{"formula": "rhombohedral platinum bismuth antimonide (Pt₄Bi₇Sb)", "sg": "R3, #146", "xc": "PET-OMat-S (machine-learned potential)", "transverse speed of sound in a polycrystal [km/s]": 1.347, "elastic Debye temperature [K]": 152.1}
{"formula": "1T-TiSe2", "sg": "P-3m1", "case": "sheet, 2 layers", "xc": "LDA", "work function [eV]": 5.46}